We ran PBEsol on monoclinic ordered TiSi0.5Ge0.5 (C2/m, No. 12) and found that its volume is 14.9 Å³ per atom. When In3AlPAs3 (R3m) (+1.5% biaxial strain in the (0001) plane, other dimensions held) is calculated with PBE+D3(BJ), the hole mass (harmonic mean over directions) is 0.066 m_e. When W2MoSi6 (C222) (+2.4% biaxial strain in the (100) plane) is calculated with AM05, the volume is 13.7 Å³ per atom. We ran PBE on trigonal ordered Hg0.5Zn0.5S (P3m1, No. 156) (under uniaxial strain of -0.8% in the [0001] direction) (remark: without LO-TO splitting) and found that its highest zone-center phonon is 310 cm⁻¹. When orthorhombic V2HfMoSe8 (Cmmm, No. 65) is calculated with PBE, the theoretical band gap is 0.00 eV. We ran PET-MAD-S 1.6 (machine-learned potential) on rhombohedral ordered ZnSe0.4Te0.6 (R3m, No. 160) and found that its elastic constant C44 is 23.85 GPa, its Poisson's ratio (Hill average) is 0.279, its longitudinal speed of sound in a polycrystal is 3.971 km/s, its transverse speed of sound in a polycrystal is 2.197 km/s and its elastic Debye temperature is 245.5 K. When rhombohedral Fe3Co3Si2 (R3m, No. 160) (+1% biaxial strain parallel to (0001)) is calculated with LDA, the strain normal to the (0001) plane is -0.625 %. We ran PBEsol on rhombohedral TaNb2N3 (R32, No. 155) (-2% biaxial strain parallel to (0001)) and found that its strain normal to the (0001) plane is 0.780 %. When rhombohedral lithium hexafluoroaurate (R-3, No. 148) (+0.8% biaxial strain parallel to (0001)) is calculated with r2SCAN, the lowest optical phonon at the zone centre (negative if imaginary) is 123.2 cm⁻¹. We ran revPBE on monoclinic Nb6C5 (C2/m, No. 12) (under uniaxial strain of -2.4% in the [100] direction) and found that its theoretical band gap is 0.00 eV. Experimentally, unstrained Nb6C5 (phase not stated) has a band gap of 0 eV (a metal, no gap). We ran MACE-MPA-0 (machine-learned potential) on ZnFeTe2 (Pmmm) (remark: doubtful) and found that its highest zone-centre vibration of the computed cell is 136.6 cm⁻¹. We ran PBE on H4NF (P63mc) (+4.5% shear strain between [1-100] and [0001]) and found that its lowest optical phonon at the zone centre (negative if imaginary) is 60.55 cm⁻¹, its mean electronic relative permittivity is 1.780 and its long-wavelength refractive index (mean over directions) is 1.334. As measured, unstrained H4NF (solid, P63mc) has a refractive index of 1.315 (at 589 nm).